reaction of H$_2$PO$_4$⁻ with the SiGe oxide model cluster Ge(OH)$_3$-OSiH$_3$ in water that breaks the Ge–O bond, microsolvated by 3 extra waters, 1 mol/L etchant, associative route; ωB97M-V/SMD//B3LYP-D4 (remark: this method missed its lab check); ΔG of the reactant complex vs. separated reactants (25 °C) 6.7 kJ/mol; first transition-state free energy referenced to the reactants at infinite separation (germanium–oxygen bond formation, 25 °C) 22.5 kJ/mol; ΔG$_{IM}$ relative to the sum of the isolated reactants (adduct intermediate, T = 25 °C) 9.0 kJ/mol; Gibbs free energy of TS2 (Ge–O bond cleavage with H transfer) relative to the separated reactants at 25 °C 30.4 kJ/mol; relative free energy of the product complex (PC) at 25 °C, with the sum of the isolated reactants set to zero 12.5 kJ/mol
the aqueous cleavage of the Si-C bond of Si(NH2)3-CH2SiH3 (a cluster model of SiCN) by acid hydrolysis with H3O⁺, 3 further explicit waters, etchant at 1 mol/L, associative path; ωB97M-V/SMD//B3LYP-D4 (remark: this method missed its lab check); ΔG of the reactant complex vs. separated reactants (25 °C) -26.4 kJ/mol; free energy of activation from the separated reactants to the first transition state at 25 °C (Si–O bond formation with 2 hydrogen transfers) 28.8 kJ/mol; Gibbs free energy of the first intermediate (adduct) relative to the separated reactants at 25 °C -83.9 kJ/mol; Gibbs free energy change from the free reactants to the second transition state (formation of the Si–O bond and 2 hydrogen transfers) at 25 °C -3.4 kJ/mol; relative free energy at 25 °C of the adduct formed as the second intermediate, with the sum of the isolated reactants set to zero -89.2 kJ/mol; Gibbs energy of the third transition state relative to the separated reactants (Si-C breaks and H transfer, 25 °C) 53.4 kJ/mol
hydrolytic Si–F scission in Si(OH)$_3$-F by H$_3$O⁺ under acidic aqueous conditions, microsolvated by 3 extra waters, 1 mol/L etchant, associative route; LC-ωPBE-D3(BJ)/SMD//B3LYP-D4 (remark: this method missed its lab check; probably too high, as the hydronium must stay beside the bond); ΔG of the reactant complex vs. separated reactants (25 °C) 31.1 kJ/mol; first transition-state free energy referenced to the reactants at infinite separation (silicon–oxygen bond formation, 25 °C) 67.4 kJ/mol; ΔG$_{IM}$ relative to the sum of the isolated reactants (adduct intermediate, T = 25 °C) 63.7 kJ/mol; G$_{rel}$ of the second TS (Si–F bond rupture with 2 H transfers, 25 °C, isolated reactants = 0) 98.3 kJ/mol; relative free energy of the product complex (PC) at 25 °C, with the sum of the isolated reactants set to zero 60.6 kJ/mol
the aqueous cleavage of the Si-N bond of Si(NHSiH3)2(NH2)-NH2 (a cluster model of silicon nitride) by water, 3 further explicit waters, in pure water, associative path; PBE0-D3(BJ)/SMD//B3LYP-D4 (remark: this method missed its lab check); ΔG of the reactant complex vs. separated reactants (25 °C) 7.4 kJ/mol; first transition-state free energy referenced to the reactants at infinite separation (silicon–oxygen bond formation, 25 °C) 74.7 kJ/mol; ΔG$_{IM}$ relative to the sum of the isolated reactants (adduct intermediate, T = 25 °C) -7.7 kJ/mol; G$_{rel}$(TS2) at 25 °C (Si–N bond rupture, isolated reactants = 0) -2.5 kJ/mol; relative free energy of the product complex (PC) at 25 °C, with the sum of the isolated reactants set to zero -42.7 kJ/mol
Si-N bond breaking in silicon nitride (modeled by the cluster Si(OH)$_3$-NHSiH$_3$) by an aqueous F⁻/NH$_4$⁺ etchant, associative mechanism, 3 additional explicit waters, preformed etchant complex at 1 mol/L; r2SCAN-D4/SMD//B3LYP-D4 (remark: this method missed its lab check); ΔG of the reactant complex vs. separated reactants (25 °C) 0.0 kJ/mol; first transition-state free energy referenced to the reactants at infinite separation (silicon–fluorine bond formation, 25 °C) 34.6 kJ/mol; Gibbs free energy of the first intermediate (adduct) relative to the separated reactants at 25 °C 22.2 kJ/mol; relative Gibbs energy of TS2 (hydrogen transfer, 25 °C, separated reactants as zero) 29.4 kJ/mol; relative free energy at 25 °C of the adduct formed as the second intermediate, with the sum of the isolated reactants set to zero 14.9 kJ/mol; relative free energy of the product complex (PC) at 25 °C, with the sum of the isolated reactants set to zero -13.1 kJ/mol
the aqueous cleavage of the V-O bond of VO(OH)2-OVO(OH)2 (a cluster model of V2O5) by acid hydrolysis with H3O⁺, 3 further explicit waters, etchant at 1 mol/L, hydrolysis; ωB97M-V/SMD//B3LYP-D4 (remark: this method missed its lab check; probably too high, as the hydronium must stay beside the bond; includes the metal's uptake of water; the metal may hold too few waters; forms with a further bridge, which can be much lower, were left out); ΔG of the reactant complex vs. separated reactants (25 °C) 54.2 kJ/mol; ΔG‡ (V–O cleavage, 25 °C, vs. separated reactants) 71.6 kJ/mol; relative free energy of the product complex (PC) at 25 °C, with the sum of the isolated reactants set to zero 58.3 kJ/mol
attack of two HF molecules in water that cleaves the W–O bond of WO$_2$(OH)-OWO$_2$OH (a molecular model of WO$_3$), route starting with metal binding of the new group, in 1 M pre-associated etchant with 3 extra explicit solvent waters; ωB97M-V/C-PCM//B3LYP-D4 (remark: this method missed its lab check; includes the metal's uptake of water; the metal may hold too few waters; forms with a further bridge, which can be much lower, were left out); ΔG of the reactant complex vs. separated reactants (25 °C) 26.0 kJ/mol; G(first intermediate) − G(separated reactants) at 25 °C (intermediate with the bond intact and a new non-water group on the metal) -57.5 kJ/mol; ΔG‡ of TS2 (3 H transfers) measured from the separated reactants at 25 °C -11.4 kJ/mol; ΔG of the second intermediate vs. separated reactants (bond intact, new ligand other than H2O on the metal, 25 °C) -40.9 kJ/mol; relative free energy of the product complex (PC) at 25 °C, with the sum of the isolated reactants set to zero -21.8 kJ/mol
the aqueous cleavage of the Si-O bond of Si(OSiH3)F2-OSiH3 (a cluster model of SiO2) by two HF, 3 further explicit waters, etchant at 1 mol/L, its parts already together, associative path; ωB97M-V/C-PCM//B3LYP-D4 (remark: this method missed its lab check); ΔG of the reactant complex vs. separated reactants (25 °C) 42.7 kJ/mol; first transition-state free energy referenced to the reactants at infinite separation (silicon–fluorine bond formation, 25 °C) 59.0 kJ/mol; Gibbs free energy of the first intermediate (adduct) relative to the separated reactants at 25 °C 44.7 kJ/mol; relative free energy at 25 °C of the adduct formed as the second intermediate, with the sum of the isolated reactants set to zero 47.8 kJ/mol; free energy of the third transition state (Si-O bond breaking) with respect to the isolated reactants at 25 °C 54.4 kJ/mol; relative free energy of the product complex (PC) at 25 °C, with the sum of the isolated reactants set to zero 25.9 kJ/mol
the aqueous cleavage of the Si-C bond of SiF3-CH3 (a cluster model of a low-k organosilicate) by OH⁻, 4 further explicit waters, etchant at 1 mol/L, associative path; DLPNO-CCSD(T)/CBS//B3LYP-D4 plus ωB97M-V/SMD solvation (remark: this method missed its lab check); ΔG of the reactant complex vs. separated reactants (25 °C) 36.7 kJ/mol; Gibbs free energy of the first intermediate (adduct) relative to the separated reactants at 25 °C -40.4 kJ/mol; relative free energy of TS2 at 25 °C (Si-O bond formation, separated reactants taken as zero) 5.2 kJ/mol; relative free energy at 25 °C of the adduct formed as the second intermediate, with the sum of the isolated reactants set to zero 3.5 kJ/mol; Gibbs energy of the third transition state relative to the separated reactants (Si-C breaks and H transfer, 25 °C) 105.3 kJ/mol; relative free energy of the product complex (PC) at 25 °C, with the sum of the isolated reactants set to zero -151.5 kJ/mol
the aqueous cleavage of the Hf-O bond of Hf(OH)3-OHf(OH)3 (a cluster model of HfO2) by oxalic acid, 3 further explicit waters, etchant at 1 mol/L, a path on which the metal first binds the new group; LC-ωPBE-D3(BJ)/SMD//B3LYP-D4 (remark: this method missed its lab check; includes the metal's uptake of water; the metal may hold too few waters; forms with a further bridge, which can be much lower, were left out); ΔG of the reactant complex vs. separated reactants (25 °C) -108.0 kJ/mol; first transition-state free energy referenced to the reactants at infinite separation (hafnium–oxygen bond formation, 25 °C) -93.9 kJ/mol; G(first intermediate) − G(separated reactants) at 25 °C (intermediate with the bond intact and a new non-water group on the metal) -134.6 kJ/mol; relative free energy of TS2 at 25 °C (Hf-O bond formation, separated reactants taken as zero) -94.5 kJ/mol; ΔG of the second intermediate vs. separated reactants (bond intact, new ligand other than H2O on the metal, 25 °C) -157.1 kJ/mol; relative free energy of the product complex (PC) at 25 °C, with the sum of the isolated reactants set to zero -133.4 kJ/mol
the aqueous oxidation of the Si-Si bond of SiH(OSiH3)(SiH3)-SiH3 (a cluster model of silicon's native oxide) by peracetic acid, 3 further explicit waters, etchant at 1 mol/L, multistep oxidation; r2SCAN-D4/SMD//B3LYP-D4 (remark: this method missed its lab check); ΔG of the reactant complex vs. separated reactants (25 °C) 26.4 kJ/mol; free energy of activation from the separated reactants to the first transition state at 25 °C (Si–O bond formation with 2 hydrogen transfers) 53.8 kJ/mol; ΔG$_{IM}$ relative to the sum of the isolated reactants (adduct intermediate, T = 25 °C) 51.7 kJ/mol; G$_{rel}$ of TS2 (Si–O formation, Si–Si and O–O scission, 25 °C, zero at isolated reactants) 50.1 kJ/mol; relative free energy of the product complex (PC) at 25 °C, with the sum of the isolated reactants set to zero -487.2 kJ/mol
Si-Ge bond oxidation by H$_2$O$_2$ + H$_3$O⁺ (aqueous, Si(GeH$_3$)(OH)$_2$-GeH$_3$ cluster as a model for SiGe), extra explicit H2O: 3, etchant: 1 M and preassociated, oxidation: multistep; LC-ωPBE-D3(BJ)/SMD//B3LYP-D4 (remark: this method missed its lab check); ΔG of the reactant complex vs. separated reactants (25 °C) 4.6 kJ/mol; free energy of activation from the separated reactants to the first transition state at 25 °C (Si–O bond formation with 2 hydrogen transfers) 53.1 kJ/mol; ΔG$_{IM}$ relative to the sum of the isolated reactants (adduct intermediate, T = 25 °C) 49.2 kJ/mol; Gibbs free energy of TS2 (Ge–O bond formation, Si–Ge and O–O bond cleavage, H transfer) relative to the separated reactants at 25 °C 94.3 kJ/mol; relative free energy of the product complex (PC) at 25 °C, with the sum of the isolated reactants set to zero -463.6 kJ/mol
In-O cleavage reaction in the wet etch of In silicate by aqueous OH⁻ (model cluster In(OH)$_2$(H$_2$O)-OSi(OH)$_3$), 3 additional explicit water molecules, 1 M etchant, hydrolysis; ωB97M-V/SMD//B3LYP-D4 (remark: this method missed its lab check; includes the metal's uptake of water; the metal may hold too few waters; forms with a further bridge, which can be much lower, were left out); ΔG of the reactant complex vs. separated reactants (25 °C) -59.0 kJ/mol; ΔG‡ (In–O cleavage, 25 °C, vs. separated reactants) -34.6 kJ/mol; relative free energy of the product complex (PC) at 25 °C, with the sum of the isolated reactants set to zero -40.0 kJ/mol
aqueous cleavage of the Si-C bond of Si(OH)3-CH=CH2 (a cluster model of a low-k film, as made or after a plasma) by acid hydrolysis with H3O⁺, reactants plus 3 explicit H2O, etchant conc. 1 M, direct non-adduct route; DLPNO-CCSD(T)/CBS//B3LYP-D4 plus ωB97M-V/SMD solvation (remark: this method missed its lab check; probably too high, as the hydronium must stay beside the bond); ΔG of the reactant complex vs. separated reactants (25 °C) 30.5 kJ/mol; free energy ΔG at 25 °C of the first activated complex, for transfer of H, taking the separated reactants as zero 148.7 kJ/mol; G(intermediate) − G(separated reactants) with the bond still intact at 25 °C 98.2 kJ/mol; Gibbs energy of the second transition state relative to the separated reactants (Si-O forms and Si-C breaks, 25 °C) 104.7 kJ/mol; relative free energy of the product complex (PC) at 25 °C, with the sum of the isolated reactants set to zero -53.7 kJ/mol
Si–O bond cleavage in the low-k organosilicate cluster model Si(CH$_3$)(OH)$_2$–OSiH$_3$ by HF with HCl in aqueous solution, associative mechanism, 3 additional explicit waters, preformed etchant complex at 1 mol/L; ωB97M-V/C-PCM//B3LYP-D4 (remark: this method missed its lab check); ΔG of the reactant complex vs. separated reactants (25 °C) 11.5 kJ/mol; free energy of activation from the separated reactants to the first transition state at 25 °C (Si–F bond formation with 2 hydrogen transfers) 59.8 kJ/mol; Gibbs free energy of the first intermediate (adduct) relative to the separated reactants at 25 °C 25.1 kJ/mol; relative Gibbs energy of TS2 (hydrogen transfer, 25 °C, separated reactants as zero) 56.1 kJ/mol; relative free energy at 25 °C of the adduct formed as the second intermediate, with the sum of the isolated reactants set to zero 37.5 kJ/mol; ΔG‡ for Si-O cleavage with H transfer via TS3 measured from the separated reactants at 25 °C 50.5 kJ/mol
the aqueous cleavage of the Si-O bond of Si(OH)2F-OH by HF2⁻, 3 further explicit waters, etchant at 1 mol/L, associative path; DLPNO-CCSD(T)/CBS//B3LYP-D4 plus ωB97M-V/SMD solvation (remark: this method missed its lab check); ΔG of the reactant complex vs. separated reactants (25 °C) 6.8 kJ/mol; G(TS1) − G(separated reactants) for Si–F bond formation with H transfer at 25 °C 35.6 kJ/mol; Gibbs free energy of the first intermediate (adduct) relative to the separated reactants at 25 °C 3.8 kJ/mol; ΔG‡ of TS2 (2 H transfers) measured from the separated reactants at 25 °C 30.8 kJ/mol; relative free energy at 25 °C of the adduct formed as the second intermediate, with the sum of the isolated reactants set to zero 21.2 kJ/mol; free energy of the third transition state (Si-O bond breaking) with respect to the isolated reactants at 25 °C 26.5 kJ/mol
Si–Ge hydrolysis (cluster: SiH(GeH$_3$)(SiH$_3$)-GeH$_3$, model for: SiGe, reagent and solvent: water), associative route in pure H₂O, 3 explicit waters in addition to the reactants; ωB97M-V/C-PCM//B3LYP-D4 (remark: this method missed its lab check); ΔG of the reactant complex vs. separated reactants (25 °C) 32.9 kJ/mol; Gibbs free energy of the first intermediate (adduct) relative to the separated reactants at 25 °C 128.2 kJ/mol; free energy of intermediate 2, with the bond cleaved and a new group on the centre, relative to the isolated reactants at 25 °C 127.7 kJ/mol; free energy of the third transition state (2 hydrogen transfers) relative to the isolated reactants at 25 °C 125.7 kJ/mol; relative free energy of the product complex (PC) at 25 °C, with the sum of the isolated reactants set to zero -10.9 kJ/mol
the aqueous cleavage of the Ge-F bond of [GeF4-F]⁻ by OH⁻, 3 further explicit waters, etchant at 1 mol/L, associative path; ωB97M-V/SMD//B3LYP-D4 (remark: this method missed its lab check; continuum solvation is poor at so high a charge); ΔG of the reactant complex vs. separated reactants (25 °C) 37.3 kJ/mol; G(TS1) − G(separated reactants) for Ge–O bond formation with H transfer at 25 °C 42.1 kJ/mol; ΔG$_{IM}$ relative to the sum of the isolated reactants (adduct intermediate, T = 25 °C) -77.4 kJ/mol; G$_{rel}$(TS2) at 25 °C (Ge–F bond rupture, isolated reactants = 0) -16.1 kJ/mol; relative free energy of the product complex (PC) at 25 °C, with the sum of the isolated reactants set to zero -53.7 kJ/mol
the aqueous cleavage of the V-O bond of VO(OH)2-OVO(OH)2 (a cluster model of V2O5) by H2O2 (keeping its O-O bond), 3 further explicit waters, etchant at 1 mol/L, a path on which the metal first binds the new group; ωB97M-V/SMD//B3LYP-D4 (remark: this method missed its lab check; includes the metal's uptake of water; the metal may hold too few waters; forms with a further bridge, which can be much lower, were left out); ΔG of the reactant complex vs. separated reactants (25 °C) 33.1 kJ/mol; first transition-state free energy referenced to the reactants at infinite separation (vanadium–oxygen bond formation, 25 °C) 47.9 kJ/mol; G(first intermediate) − G(separated reactants) at 25 °C (intermediate with the bond intact and a new non-water group on the metal) 38.7 kJ/mol; ΔG of the second intermediate vs. separated reactants (bond intact, new ligand other than H2O on the metal, 25 °C) 25.1 kJ/mol; third transition-state free energy at 25 °C for vanadium–oxygen bond formation with hydrogen transfer, referenced to infinitely separated reactants 41.8 kJ/mol; G$_{rel}$ of intermediate 3 (bond intact, new non-H2O ligand on metal, zero at separated reactants, 25 °C) -1.2 kJ/mol
the aqueous cleavage of the Si-O bond of Si(OSiH3)(OH)2-OH (a cluster model of SiO2) by HF2⁻, 3 further explicit waters, etchant at 1 mol/L, associative path; r2SCAN-D4/SMD//B3LYP-D4 (remark: this method missed its lab check); ΔG of the reactant complex vs. separated reactants (25 °C) -7.8 kJ/mol; G(TS1) − G(separated reactants) for Si–F bond formation with H transfer at 25 °C 36.1 kJ/mol; Gibbs free energy of the first intermediate (adduct) relative to the separated reactants at 25 °C 23.1 kJ/mol; ΔG‡ of TS2 (2 H transfers) measured from the separated reactants at 25 °C 25.2 kJ/mol; relative free energy at 25 °C of the adduct formed as the second intermediate, with the sum of the isolated reactants set to zero 19.0 kJ/mol; free energy of the third transition state (Si-O bond breaking) with respect to the isolated reactants at 25 °C 24.2 kJ/mol
the aqueous cleavage of the Si-O bond of Si(OSiH3)2(OCH3)-OSiH3 (a cluster model of SiO2) by OH⁻, 3 further explicit waters, etchant at 1 mol/L, associative path; ωB97M-V/SMD//B3LYP-D4 (remark: this method missed its lab check); ΔG of the reactant complex vs. separated reactants (25 °C) 36.5 kJ/mol; first transition-state free energy referenced to the reactants at infinite separation (silicon–oxygen bond formation, 25 °C) 52.6 kJ/mol; ΔG$_{IM}$ relative to the sum of the isolated reactants (adduct intermediate, T = 25 °C) -1.0 kJ/mol; G$_{rel}$(TS2) at 25 °C (Si–O bond rupture, isolated reactants = 0) 26.5 kJ/mol; relative free energy of the product complex (PC) at 25 °C, with the sum of the isolated reactants set to zero -11.9 kJ/mol
hydrolytic cleavage of the Si–N bond of Si(OH)$_2$-NH in the cyclic silicon nitride cluster Si(OH)$_2$NH(SiH$_2$NH)$_2$ by aqueous acid (H$_3$O⁺), microsolvated by 3 extra waters, 1 mol/L etchant, associative route; r2SCAN-D4/SMD//B3LYP-D4 (remark: this method missed its lab check); ΔG of the reactant complex vs. separated reactants (25 °C) 15.7 kJ/mol; first transition-state free energy referenced to the reactants at infinite separation (silicon–oxygen bond formation, 25 °C) 34.9 kJ/mol; Gibbs free energy of the first intermediate (adduct) relative to the separated reactants at 25 °C 22.0 kJ/mol; relative free energy at 25 °C of the adduct formed as the second intermediate, with the sum of the isolated reactants set to zero 36.2 kJ/mol; relative free energy of the product complex (PC) at 25 °C, with the sum of the isolated reactants set to zero -50.6 kJ/mol
GeH(GeH$_3$)$_2$-H + CH3CO3H reaction (Ge–H oxidation in water, Ge cluster model), one-step oxidation, [etchant] = 1 M, 3 extra explicit H2O; ωB97M-V/C-PCM//B3LYP-D4 (remark: this method missed its lab check); ΔG of the reactant complex vs. separated reactants (25 °C) 39.0 kJ/mol; relative free energy of the product complex (PC) at 25 °C, with the sum of the isolated reactants set to zero -325.0 kJ/mol
Si–H bond-breaking reaction of the model silicon cluster SiH(SiH$_3$)$_2$-H with water in the aqueous phase, 2 additional explicit water molecules, pure water, direct pathway without an adduct; r2SCAN-D4/SMD//B3LYP-D4 (remark: this method missed its lab check); ΔG of the reactant complex vs. separated reactants (25 °C) 25.2 kJ/mol; free energy barrier measured from the isolated reactants at 25 °C for forming Si–O and breaking Si–H with 3 H transfers 119.9 kJ/mol; relative free energy of the product complex (PC) at 25 °C, with the sum of the isolated reactants set to zero -32.0 kJ/mol
attack of aqueous HF, accompanied by HCl, that breaks the Si–Si bond of the Si cluster model Si(SiH$_3$)(OH)$_2$-SiH$_3$, associative mechanism, 3 additional explicit waters, preformed etchant complex at 1 mol/L; DLPNO-CCSD(T)/CBS//B3LYP-D4 plus ωB97M-V/SMD solvation (remark: this method missed its lab check); ΔG of the reactant complex vs. separated reactants (25 °C) 18.8 kJ/mol; G(TS1) − G(separated reactants) for Si–F bond formation with H transfer at 25 °C 72.2 kJ/mol; ΔG$_{IM}$ relative to the sum of the isolated reactants (adduct intermediate, T = 25 °C) 63.3 kJ/mol; Gibbs energy at 25 °C of the second activated complex (Si–Si bond scission and 2 hydrogen transfers) taking the separated reactants as zero 90.1 kJ/mol; relative free energy of the product complex (PC) at 25 °C, with the sum of the isolated reactants set to zero -113.3 kJ/mol
aqueous cleavage of the Si-O bond of SiF2-O in the ring SiF2O(SiH2O) (a cluster model of strained SiO2) by water, associative route in pure H₂O, 3 explicit waters in addition to the reactants; DLPNO-CCSD(T)/CBS//B3LYP-D4 plus ωB97M-V/SMD solvation (remark: this method missed its lab check); ΔG of the reactant complex vs. separated reactants (25 °C) 27.4 kJ/mol; Gibbs free energy of the first intermediate (adduct) relative to the separated reactants at 25 °C -24.3 kJ/mol; relative free energy at 25 °C of the adduct formed as the second intermediate, with the sum of the isolated reactants set to zero -30.5 kJ/mol; relative free energy of the product complex (PC) at 25 °C, with the sum of the isolated reactants set to zero -110.2 kJ/mol
aqueous cleavage of the Si-N bond of Si(NH2)3-NH2 (a cluster model of silicon nitride) by HO2⁻ (keeping its O-O bond), microsolvated by 3 extra waters, 1 mol/L etchant, associative route; PBE0-D3(BJ)/SMD//B3LYP-D4 (remark: this method missed its lab check); ΔG of the reactant complex vs. separated reactants (25 °C) 10.0 kJ/mol; first transition-state free energy referenced to the reactants at infinite separation (silicon–oxygen bond formation, 25 °C) 48.8 kJ/mol; Gibbs free energy of the first intermediate (adduct) relative to the separated reactants at 25 °C 33.9 kJ/mol; relative free energy at 25 °C of the adduct formed as the second intermediate, with the sum of the isolated reactants set to zero 11.6 kJ/mol; Int3 adduct free energy vs. free reactants (25 °C) 15.8 kJ/mol; free energy of the third transition state (Si-N bond breaking) with respect to the isolated reactants at 25 °C 21.6 kJ/mol
reaction of aqueous NH$_3$ with Si(SiH$_3$)$_3$-H (a cluster model of silicon) that breaks the Si-H bond, reactants plus 3 explicit H2O, etchant conc. 1 M, direct non-adduct route; ωB97M-V/C-PCM//B3LYP-D4 (remark: this method missed its lab check); ΔG of the reactant complex vs. separated reactants (25 °C) 36.6 kJ/mol; G(TS1) − G(separated reactants) for Si-N formation and Si-H cleavage at 25 °C 172.4 kJ/mol; Gibbs energy with respect to the infinitely separated reactants of the intermediate with the bond cleaved and a new group attached to the centre at 25 °C 169.0 kJ/mol; relative free energy of the product complex (PC) at 25 °C, with the sum of the isolated reactants set to zero 27.6 kJ/mol
the aqueous cleavage of the Ge-H bond of Ge(GeH3)F2-H (a cluster model of germanium) by F⁻, 3 further explicit waters, etchant at 1 mol/L, associative path; PBE0-D3(BJ)/SMD//B3LYP-D4 (remark: this method missed its lab check); ΔG of the reactant complex vs. separated reactants (25 °C) 32.9 kJ/mol; Gibbs free energy of the first intermediate (adduct) relative to the separated reactants at 25 °C 10.6 kJ/mol; relative free energy of TS2 at 25 °C (Ge-O bond formation, separated reactants taken as zero) 69.1 kJ/mol; relative free energy at 25 °C of the adduct formed as the second intermediate, with the sum of the isolated reactants set to zero 64.3 kJ/mol; Gibbs energy of the third transition state relative to the separated reactants (Ge-H breaks and 3 H transfers, 25 °C) 134.6 kJ/mol; relative free energy of the product complex (PC) at 25 °C, with the sum of the isolated reactants set to zero -11.2 kJ/mol
aqueous-phase Si–N bond breaking by HF in silicon nitride modeled by the Si(OH)₃-NHSi(OH)₃ cluster, with 3 extra explicit water molecules and 1 M etchant, via an associative route; ωB97M-V/SMD//B3LYP-D4 (remark: this method missed its lab check); ΔG of the reactant complex vs. separated reactants (25 °C) 21.3 kJ/mol; first transition-state free energy referenced to the reactants at infinite separation (silicon–fluorine bond formation, 25 °C) 42.0 kJ/mol; ΔG$_{IM}$ relative to the sum of the isolated reactants (adduct intermediate, T = 25 °C) -16.5 kJ/mol; G$_{rel}$(TS2) at 25 °C (Si–N bond rupture, isolated reactants = 0) -9.6 kJ/mol; relative free energy of the product complex (PC) at 25 °C, with the sum of the isolated reactants set to zero -41.6 kJ/mol
F⁻ attack on a Si(CH$_3$)(OH)$_2$-NHSiH$_3$ cluster representing SiCN with Si–N bond rupture in aqueous medium, microsolvated by 3 extra waters, 1 mol/L etchant, associative route; ωB97M-V/SMD//B3LYP-D4 (remark: this method missed its lab check); ΔG of the reactant complex vs. separated reactants (25 °C) 23.8 kJ/mol; first transition-state free energy referenced to the reactants at infinite separation (silicon–fluorine bond formation, 25 °C) 53.9 kJ/mol; Gibbs free energy of the first intermediate (adduct) relative to the separated reactants at 25 °C 48.0 kJ/mol; relative Gibbs energy of TS2 (hydrogen transfer, 25 °C, separated reactants as zero) 78.2 kJ/mol; relative free energy at 25 °C of the adduct formed as the second intermediate, with the sum of the isolated reactants set to zero 68.8 kJ/mol; relative free energy of the product complex (PC) at 25 °C, with the sum of the isolated reactants set to zero 1.4 kJ/mol
the aqueous cleavage of the Si-Si bond of SiH2(SiH3)-SiH3 (a cluster model of silicon) by NH2O⁻, 3 further explicit waters, etchant at 1 mol/L, associative path; r2SCAN-D4/SMD//B3LYP-D4 (remark: this method missed its lab check); ΔG of the reactant complex vs. separated reactants (25 °C) 21.9 kJ/mol; first transition-state free energy referenced to the reactants at infinite separation (silicon–oxygen bond formation, 25 °C) 24.5 kJ/mol; Gibbs free energy of the first intermediate (adduct) relative to the separated reactants at 25 °C 10.5 kJ/mol; G$_{rel}$ of the second TS (Si–Si bond rupture, 25 °C, zero at the isolated reactants) 55.7 kJ/mol; free energy of intermediate 2, with the bond cleaved and a new group on the centre, relative to the isolated reactants at 25 °C 53.7 kJ/mol; TS3 free energy referenced to the free reactants (H transfer, 25 °C) 64.9 kJ/mol